Simulation summary

K₃PaS₆Sn₂ (space group #12), substitutional W on the Pa site (WPa), in the growth that favours it most
functional: r2SCAN+rVV10 with HSE06 band edges
formation energy (EF = Eg/2): 1.97 eV

AgCu₃O₂ (space group #166), interstitial Ag (Agᵢ), in the growth that favours it most
functional: r2SCAN with HSE06 band edges
formation energy (EF = Eg/2): 1.12 eV